DFT results

At the DFT-r2SCAN level, an O atom (neighbours Zn at 1.92 Å (which has 4 O), Zn at 1.92 Å (4 O), In at 2.13 Å (6 O); 2.59 Å from the defect) with the most spin in its sphere at interstitial H (charge 0; as H on metal; nearest metals Zn at 1.7 Å, Zn at 1.8 Å, Zn at 3.0 Å, In at 3.6 Å and In at 3.7 Å) in amorphous indium gallium zinc oxide with an atomic ratio of In:Ga:Zn = 3:1:2 (remark: a learned potential made the glass; the structure isn't a minimum in HSE06; this form is never the stable one in HSE06) shows a one-third of the trace of the ¹⁷O hyperfine tensor of -32.0 MHz, a smallest-magnitude ¹⁷O A-tensor principal component of 0.0 MHz, a ¹⁷O hyperfine tensor eigenvalue of second-largest magnitude of 1.0 MHz and a largest-magnitude principal value of the ¹⁷O hyperfine tensor of -96.0 MHz.
At the HSE06 on r²SCAN+rVV10 geometries level, a 2D In₂S₃ monolayer of the α-In₂Se₃ structure type (under +2% biaxial strain, homogeneous polarization switching with fixed lattice constants) (remark: not checked against measurements; not at this method's own saddle) shows a switching barrier of 104.43 meV per 5-atom cell.
At the DFT-HSE06 level, C incorporated on the Se sublattice in 2H-MoSe₂ shows a (0/-1) CTL above the VBM of 0.82 eV and a (0/-1) CTL below the CBM of 0.59 eV.
According to r²SCAN ΔSCF on r²SCAN+rVV10 geometries, a C atom (bonded to 3 H and O; C-O 1.42 Å; one of 2 alike) of intact adsorbed Hf(OMe)4 on a-SiO₂ (4.1 Si-CH₃/nm²) (θ = 0.69 nm⁻²) (remark: not checked against measurements; one small patch, and a learned potential made the glass) has a C 1s binding energy shift relative to C bonded to 3 H and O in gas-phase Hf(OMe)4 of -1.22 eV, an initial-state part of the C 1s shift (relative to C bonded to 3 H and O in gaseous Hf(OMe)4) of 0.02 eV and a final-state (screening) part of the C 1s shift (relative to C bonded to 3 H and O in gaseous Hf(OMe)4) of -1.24 eV.
According to PBE0-D3(BJ)//ωB97X-D3(BJ), the gas-phase dissociative electron attachment e⁻ + SiH2(nBu) → SiH(nBu)⁻ + H (remark: not checked against measurements) has a thermochemical threshold at 0 K of 2.05 eV.
According to rev-vdW-DF2, BHCl(ads) → BCl(ads) + H(ads) on the Ir(111) surface (remark: not checked against measurements) has a reaction energy with each species adsorbed separately of -1.00 eV.
According to rev-vdW-DF2//r²SCAN+rVV10, the reaction HF(g) → HF(surface, split or whole) on AlN(10-10), with one F on each top Al and one H on each top N, after adsorbing 2.2 HF per nm² (0.93 nm² surface cell) (remark: not checked against measurements; a rebuilt layer, which a real surface needn't reach) has a mean differential reaction energy over the range from zero to this coverage of -0.93 eV and an average ΔE of reaction over the coverage range from 1.1 per nm² to the present coverage of -1.41 eV.
At the r²SCAN+rVV10 level, perovskite BaTiO₃ with 3 Ba replaced by Ca in a supercell of 8 formula units (a single unstressed quasirandom supercell of Pmm2 symmetry, pseudocubic cell edges a ≤ b ≤ c) (remark: not checked against measurements; the perovskite cell's tilts and polarity may come from its cation order) shows a mean interoctahedral B–X–B bond angle of 170.9 deg.
At the DFT-r2SCAN level, interstitial Ti in 4H-SiC (ground-state structure at each charge state q) (remark: not checked against measurements) shows a relaxation volume in charge state +2 with the Fermi level at the valence band maximum of 12.9 Å^3, a relaxation volume at charge +2, Fermi level at the bottom of the conduction band of 13.6 Å^3, a strain derivative of the defect formation energy, dE_f/dε, for biaxial tension in the (001) plane, q = +2, EF at the VBM of -444 meV/% and a first derivative of the defect formation energy with respect to tensile strain, [100] uniaxial stress, q = +2, Fermi level pinned at the top of the valence band of -178 meV/%.
According to ωB97M-V//ωB97X-D3(BJ), the gas-phase fragmentation of SiCl₂(NH₃)⁺ to Cl⁺ and neutral SiCl(NH₃) (remark: not checked against measurements) has a ΔE of dissociation at 0 K of 9.68 eV.
According to r²SCAN ΔSCF on r²SCAN+rVV10 geometries, a C atom (in C5H13O2Si; bonded to 2 H, C and Si) of reacted Si(nPr)(OMe)3 (split into C5H13O2Si (on Mo) and CH3O (on Mo)) on uncovered (110) face of molybdenum (θ = 0.65 nm⁻²) (remark: not checked against measurements; other products may be lower) has a core-level C 1s binding-energy shift (relative to C bonded to 2 H, C and Si in gaseous Si(nPr)(OMe)3, after adding the adsorbate-free surface's work function) of -1.07 eV, an initial-state part of the C 1s shift (relative to C bonded to 2 H, C and Si in gaseous Si(nPr)(OMe)3, after adding the adsorbate-free surface's work function) of 1.78 eV and a final-state (screening) part of the C 1s shift (relative to C bonded to 2 H, C and Si in gaseous Si(nPr)(OMe)3, after adding the adsorbate-free surface's work function) of -2.85 eV.
At the scalar-relativistic MP2 level, an isolated system of one neutral nitrogen atom and one neutral krypton atom (collision treated classically, repulsive wall only, lowest state found, as a function of relative translational energy) (remark: not checked against measurements; less sure, as one determinant describes the pair poorly) shows a cross section for momentum transfer at an energy of 1000 eV of 0.688 Å² and a cross section for momentum transfer at an energy of 3000 eV of 0.300 Å².
According to ωB97M-V/C-PCM//B3LYP-D4, the aqueous cleavage of the Sn-N bond of Sn(OH)3-NHSn(OH)3 (a cluster model of the oxidised surface of a nitride of Sn) by HF (3 further explicit waters, etchant at 1 mol/L, a path on which the metal first binds the new group) (remark: this method missed its lab check; the change with temperature is unreliable; the metal has fewer neighbors than in many solids, so may react far more easily than its film; the metal may hold too few waters; ωB97M-V's barriers on metals are below measured ones; forms with a further bridge, which can be much lower, were left out) has a log10 of the reaction rate per bond in 1/s from the Eyring equation at 80 °C with 1 M etchant of 4.9.
At the HSE06 ΔSCF on r²SCAN geometries level, the O-Si pair (Oᵢ–Si_Ge) in Ge (at the measured lattice, charge 0, atom: O with 1 Si at 1.61 Å and 1 Ge at 1.79 Å, part of the defect) (remark: such values missed their lab check; one k-point can split like atoms by about 0.3 eV) shows an O 1s XPS chemical shift vs. interstitial O (q = 0) of 0.61 eV.
At the ωB97M-V//PBE0-D3(BJ) level, the gas-phase reaction Al(CH3O)I2 → AlI2 + CH3O (remark: not checked against measurements) shows a reaction enthalpy at 298 K of 453.9 kJ/mol.
At the DFT-PBEsol level, the P21/c monoclinic phase of ZrO₂ with C dopants occupying 6.25% of cation sites (unstressed, disorder represented by a single Zr₃₀C₂O₆₄ quasirandom cell) (remark: not checked against measurements) shows a shortest axis of the pseudocubic unit cell of 5.160 Å, an intermediate axis length of the pseudocubic unit cell of 5.171 Å and a max(apc, bpc, cpc) of 5.316 Å.
At the HSE06 on r²SCAN geometries level, an O atom (bonded to 2 In and 1 Zn; 3.13 Å from the defect) at an O vacancy (charge +2; the missing O was bonded to 2 In, 1 Ga and 1 Zn; nearest metals In at 2.0 Å, Zn at 2.3 Å, Ga at 2.3 Å, In at 2.7 Å and In at 3.4 Å) in amorphous indium gallium zinc oxide with an atomic ratio of In:Ga:Zn = 4:2:3 (remark: such values missed their lab check; a learned potential made the glass; the structure isn't a minimum in HSE06) shows a ¹⁷O C_Q of 5.65 MHz.
At the transition-state theory on optB88-vdW//r²SCAN+rVV10 level, the reaction Si-H* + Ru(EtCp)(dmpd) → Si-Ru(dmpd)* + EtCpH (with further changes of bonds; Ru(EtCp)(dmpd) = (2,4-dimethylpentadienyl)(ethylcyclopentadienyl)ruthenium) on Si(100)-2×1:H, with a single H on every dimer atom (in-plane cell area 1.18 nm², pressure of the gas 10 Pa) (remark: r2SCAN+rVV10 missed its lab check on sticking probabilities; a lower path may exist; crowded by its periodic images; the saddle covers only part of the step; with estimated vibrations) shows a log10 k_fwd (k_fwd in s⁻¹, adsorbed reactant) at 250 °C of -1.2.
According to B2GP-PLYP-D3(BJ)//ωB97X-D3(BJ), gaseous Nb(SH)4 (name: tetrakis(sulfanyl)niobium) (remark: not checked against measurements; a ground state's spin is unsure) has an AEA of 1.69 eV and a VDE of the anion of 2.17 eV.
At the LAK on r²SCAN geometries level, an O atom (bonded to 2 Ga and 2 Zn; 3.91 Å from the defect) at an O vacancy (charge +2; the missing O was bonded to 1 Ga and 2 Zn; nearest metals Zn at 2.4 Å, Zn at 2.5 Å, Ga at 2.7 Å, In at 2.9 Å and Ga at 3.4 Å) in amorphous In-Ga-Zn oxide (In:Ga:Zn = 5:1:3) (remark: such values missed their lab check; a learned potential made the glass) shows a ¹⁷O C_Q of 3.24 MHz.
At the r²SCAN+rVV10 level, a surface Hf atom (bonded to 7 O; 1.6 Å below the adsorbate-free surface's top heavy atom) beside intact adsorbed NMe3 on hydroxylated monoclinic HfO2(-111), with 2.3 terminal OH and 2.3 bridging OH per nm² (coverage 0.76 per nm²) shows a min. Hf-O bond distance of 2.10 Å and a Hf-O bond length (max) of 2.30 Å.
At the a collision-limit estimate on r²SCAN-D4//PBE0-D3(BJ) level, the gas-phase reaction [AlCl2(OMe)]2 → 2 AlCl2(OMe) (remark: not checked against measurements) shows an upper bound on log10(k∞/s⁻¹) at 200 °C of -11.1, an upper bound on log10(k∞/s⁻¹) at 300 °C of -5.5 and an upper bound on log10(k∞/s⁻¹) at 400 °C of -1.6.
At the DFT-HSE06 level, diffusion of Ga-site B via Ga vacancies in GaN (path: the lowest for long-range travel, charge -3) (remark: a rival form or path lies close; not checked against measurements) shows a lowest principal value of the migration dipole tensor, P_saddle − ⟨P_ground⟩ with the ground state averaged over its orientations (positive when it dilates the lattice) of 3.1 eV, a middle principal value of the elastic dipole difference between the transition state and the orientational average of the ground state, positive for expansion of 7.2 eV and a max. principal value of the migration dipole tensor, transition state minus orientational average of the ground state (> 0 for expansion) of 15.5 eV.
According to r²SCAN+rVV10, MoO2Cl2 adsorbed on bare cubic TaN(100), distorted (1.54 nm² cell) (remark: the ideal slab's distortion is peculiar to this cell) has a closest O···Ta contact, O of the molecule to Ta of the surface of 1.90 Å, a closest Mo···N contact, Mo of the molecule to N of the surface of 2.14 Å, a closest Cl···Ta contact, Cl of the molecule to Ta of the surface of 2.51 Å, an adsorption-induced elongation of the molecule's longest-stretched Mo-O bond of 16 % and a Bader charge of the adsorbate of -1.95 e.